Computed values

- Ru contact on SiGe (110): r²SCAN γ_int 0.43 J/m2